Calculations on Mg3Pd5 (space group Pbam) with r2SCAN yield a N_4d(EF) of Pd in states/(eV·Pd atom) of 0.16.

Calculations on Y₈SnAs₃Te₄ (space group R-3m) with r2SCAN+rVV10 yield a N_5p(EF) of Te in states/(eV·Te atom) of 0.079.

Calculations on CaAg₄In₂Ga (space group R-3m) with r2SCAN yield a N_3d(EF) of Ca in states/(eV·Ca atom) of 0.48, a N_4d(EF) of Ag in states/(eV·Ag atom) of 0.053, a N_5s(EF) of In in states/(eV·In atom) of 0.062, a N_5p(EF) of In in states/(eV·In atom) of 0.60, a N_4s(EF) of Ga in states/(eV·Ga atom) of 0.14 and a N_4p(EF) of Ga in states/(eV·Ga atom) of 0.31.

Calculations on NiCu₃Ga₂ (space group C2/m) with r2SCAN yield a N_3d(EF) of Ni in states/(eV·Ni atom) of 0.44, a N_3d(EF) of Cu in states/(eV·Cu atom) of 0.10, a N_4s(EF) of Ga in states/(eV·Ga atom) of 0.087 and a N_4p(EF) of Ga in states/(eV·Ga atom) of 0.31.

With r2SCAN, we obtain for Zr₂Mo₄In₃C₃ (space group C2/c) a N_4d(EF) of Zr in states/(eV·Zr atom) of 0.44, a N_4d(EF) of Mo in states/(eV·Mo atom) of 0.98, a N_5s(EF) of In in states/(eV·In atom) of 0.034, a N_5p(EF) of In in states/(eV·In atom) of 0.17 and a N_2p(EF) of C in states/(eV·C atom) of 0.11.

Calculations on Mg₂Nb₂Ir₃ (space group R-3m) with r2SCAN yield a N_4d(EF) of Nb in states/(eV·Nb atom) of 0.42 and a N_5d(EF) of Ir in states/(eV·Ir atom) of 0.23.

Calculations on VMnB4 (space group P6/mmm) with r2SCAN yield a N_3d(EF) of V in states/(eV·V atom) of 0.96, a N_3d(EF) of Mn in states/(eV·Mn atom) of 0.55 and a N_2p(EF) of B in states/(eV·B atom) of 0.061.

Calculations on YMg₂Zn₂ (space group I4/mmm) with r2SCAN yield a N_4d(EF) of Y in states/(eV·Y atom) of 1.35 and a N_3d(EF) of Zn in states/(eV·Zn atom) of 0.009.